Simulation summary

| formula | system | theory | remark | result |
|---|---|---|---|---|
| amorphous In-Ga-Zn-O (In:Ga:Zn = 4:2:3) | Zn atom (bonded to 5 O; 2.53 Å from the defect) at interstitial H (charge -1; as a hydroxyl; nearest metals In at 2.3 Å, In at 2.5 Å, Zn at 2.5 Å, In at 2.6 Å and In at 2.8 Å) | HSE06 on r²SCAN geometries | such values missed their lab check; a learned potential made the glass; metals trap two of the electrons, and in HSE06 such forms are almost never as stable as charge +1 | C_Q (e²qQ/h) of ⁶⁷Zn -14.5 MHz |
| Ga-Zn-O in the amorphous phase (Ga:Zn at. ratio 1:1) | Zn atom (bonded to 4 O; 3.96 Å from the defect) at interstitial H (charge -1; as a hydroxyl; nearest metals Zn at 2.3 Å, Ga at 2.3 Å, Ga at 2.5 Å, Ga at 3.2 Å and Zn at 3.3 Å) | HSE06 on r²SCAN geometries | such values missed their lab check; a learned potential made the glass; it may ionize in a larger cell; metals trap two of the electrons, and in HSE06 such forms are almost never as stable as charge +1; includes a lasting rearrangement of the glass | C_Q (e²qQ/h) of ⁶⁷Zn 34.5 MHz |
| low-density amorphous InGaZnO₄ (5.53 g/cm³) | Zn atom (bonded to 4 O at 1.93 to 2.00 Å), quenched sample no. 1, free of defects | r2SCAN | such values missed their lab check; a learned potential made the glass | C_Q (e²qQ/h) of ⁶⁷Zn -15.7 MHz; asymmetry parameter η of the electric field gradient tensor 0.28 |
| amorphous In-Ga-Zn-O (In:Ga:Zn = 1:1:4) | Zn atom (with a share of the trapped electrons; neighbours O at 1.92, 1.98 and 2.05 Å; nearest metal In at 2.58 Å; 2.47 Å from the defect) at interstitial H (charge -1; as a hydroxyl; nearest metals Zn at 2.4 Å, Zn at 2.5 Å, Ga at 2.5 Å, Ga at 2.8 Å and In at 3.2 Å) | LAK on r²SCAN geometries | such values missed their lab check; a learned potential made the glass; it may ionize in a larger cell; metals trap two of the electrons, and in HSE06 such forms are almost never as stable as charge +1; includes a lasting rearrangement of the glass | C_Q (e²qQ/h) of ⁶⁷Zn 15.1 MHz; asymmetry parameter η of the electric field gradient tensor 0.62 |
| amorphous In-Ga-Zn-O (In:Ga:Zn = 2:1:2) | Zn atom (neighbours O at 1.93, 2.03, 2.05 and 2.14 Å; H at 1.79 Å; nearest metal Zn at 2.88 Å; 1.79 Å from the defect) at interstitial H (charge -1; as H on metal; nearest metals Zn at 1.8 Å, In at 1.8 Å, Zn at 3.0 Å, Ga at 3.0 Å and In at 3.0 Å) | HSE06 on r²SCAN geometries | such values missed their lab check; a learned potential made the glass; usually not the lowest form at this charge; includes a lasting rearrangement of the glass | C_Q (e²qQ/h) of ⁶⁷Zn 19.8 MHz; asymmetry parameter η of the electric field gradient tensor 0.81 |
| Ga-Zn-O in the amorphous phase (Ga:Zn at. ratio 1:5) | Zn atom (bonded to 4 O; 3.66 Å from the defect) at interstitial H (charge -1; as H on metal; nearest metals Ga at 1.6 Å, Zn at 2.0 Å, Zn at 2.8 Å, Zn at 2.9 Å and Zn at 3.1 Å) | HSE06 on r²SCAN geometries | such values missed their lab check; a learned potential made the glass; usually not the lowest form at this charge; includes a lasting rearrangement of the glass | C_Q (e²qQ/h) of ⁶⁷Zn -14.6 MHz |
| In-Zn-O in the amorphous phase (In:Zn at. ratio 1:5) | Zn atom (with a share of the trapped electrons; neighbours O at 2.01, 2.05 and 2.21 Å; nearest metal Zn at 2.68 Å; 2.54 Å from the defect) at interstitial H (charge -1; as a hydroxyl; nearest metals In at 2.3 Å, Zn at 2.4 Å, Zn at 2.5 Å, Zn at 2.5 Å and Zn at 2.6 Å) | r2SCAN | such values missed their lab check; a learned potential made the glass; metals trap two of the electrons, and in HSE06 such forms are almost never as stable as charge +1 | C_Q (e²qQ/h) of ⁶⁷Zn 20.3 MHz; asymmetry parameter η of the electric field gradient tensor 0.23 |
| In-Zn-O in the amorphous phase (In:Zn at. ratio 1:2) | Zn atom (bonded to 4 O at 1.92 to 2.11 Å) (the higher in coupling of 2 such), quenched sample no. 1, free of defects | HSE06 on r²SCAN geometries | such values missed their lab check; a learned potential made the glass | C_Q (e²qQ/h) of ⁶⁷Zn 17.7 MHz |
| amorphous In-Ga-Zn-O (In:Ga:Zn = 2:1:1) | Zn atom (with a share of the trapped electrons; neighbours O at 1.88 and 2.03 Å; H at 1.76 Å; nearest metal In at 2.68 Å; 1.47 Å from the defect) at an O vacancy holding one H (charge -1; as H on metal; the missing O was bonded to 2 In and 2 Zn; nearest metals Zn at 1.5 Å, In at 2.1 Å, In at 2.2 Å, Zn at 2.4 Å and In at 3.4 Å) | r2SCAN | such values missed their lab check; a learned potential made the glass; it may ionize in a larger cell; metals trap two of the electrons, and in HSE06 such forms are almost never as stable as charge +1 | C_Q (e²qQ/h) of ⁶⁷Zn -17.2 MHz; asymmetry parameter η of the electric field gradient tensor 0.86 |
| amorphous In-Ga-Zn-O (In:Ga:Zn = 1:1:2) | Zn atom (bonded to 4 O at 1.96 to 2.00 Å), quenched sample no. 3, free of defects | LAK on r²SCAN geometries | such values missed their lab check; a learned potential made the glass | C_Q (e²qQ/h) of ⁶⁷Zn -16.1 MHz |
| amorphous In-Ga-Zn-O (In:Ga:Zn = 5:1:6) | Zn atom (bonded to 4 O; 3.55 Å from the defect) at an O vacancy (charge 0; the missing O was bonded to 2 In and 2 Zn; nearest metals In at 1.4 Å, Zn at 2.2 Å, Zn at 2.6 Å, Zn at 2.6 Å and In at 2.7 Å) | r2SCAN | such values missed their lab check; a learned potential made the glass | C_Q (e²qQ/h) of ⁶⁷Zn 11.1 MHz; asymmetry parameter η of the electric field gradient tensor 0.84 |
| amorphous In-Ga-Zn oxide (In:Ga:Zn = 3:1:2) | Zn atom (bonded to 5 O; to 4 O without the defect; 2.76 Å from the defect) at an O vacancy (charge +2; the missing O was bonded to 3 In and 1 Zn; nearest metals In at 2.4 Å, In at 2.5 Å, In at 2.6 Å, Zn at 2.8 Å and In at 3.5 Å) | LAK on r²SCAN geometries | such values missed their lab check; a learned potential made the glass | C_Q (e²qQ/h) of ⁶⁷Zn -21.9 MHz |
| amorphous In-Ga-Zn-O (In:Ga:Zn = 4:1:1) | Zn atom (neighbours O at 1.93, 1.95, 2.18 and 2.19 Å; H at 1.90 Å; nearest metal In at 2.76 Å; 1.9 Å from the defect) at an O vacancy holding two H (charge +2; as one H on metal and a hydroxyl; the missing O was bonded to 3 In and 1 Zn; nearest metals Zn at 1.9 Å, In at 2.1 Å, In at 2.2 Å, In at 2.4 Å and In at 3.6 Å) | HSE06 on r²SCAN geometries | such values missed their lab check; a learned potential made the glass | C_Q (e²qQ/h) of ⁶⁷Zn 29.6 MHz; asymmetry parameter η of the electric field gradient tensor 0.71 |
| amorphous In-Zn oxide (In:Zn = 2:1) | Zn atom (bonded to 5 O; 2.50 Å from the defect) at interstitial H (charge -1; as a hydroxyl; nearest metals Zn at 2.3 Å, Zn at 2.5 Å, In at 2.7 Å, In at 2.9 Å and In at 2.9 Å) | HSE06 on r²SCAN geometries | such values missed their lab check; a learned potential made the glass; it may ionize in a larger cell; metals trap two of the electrons, and in HSE06 such forms are almost never as stable as charge +1; includes a lasting rearrangement of the glass | C_Q (e²qQ/h) of ⁶⁷Zn 16.1 MHz |
| amorphous In-Ga-Zn-O (In:Ga:Zn = 5:1:3) | Zn atom (bonded to 4 O; 3.81 Å from the defect) at interstitial H (charge +1; as a hydroxyl; nearest metals Zn at 2.3 Å, Zn at 2.6 Å, In at 2.6 Å, In at 2.6 Å and Ga at 2.8 Å) | r2SCAN | such values missed their lab check; a learned potential made the glass | C_Q (e²qQ/h) of ⁶⁷Zn -17.7 MHz; asymmetry parameter η of the electric field gradient tensor 0.41 |
| amorphous In-Zn oxide (In:Zn = 1:3) | Zn atom (bonded to 4 O; 2.39 Å from the defect) at an O vacancy holding one H (charge +1; as H on metal; the missing O was bonded to 1 In and 3 Zn; nearest metals Zn at 1.9 Å, Zn at 2.0 Å, In at 2.3 Å, Zn at 2.4 Å and Zn at 3.1 Å) | r2SCAN | such values missed their lab check; a learned potential made the glass | C_Q (e²qQ/h) of ⁶⁷Zn 40.1 MHz; asymmetry parameter η of the electric field gradient tensor 0.64 |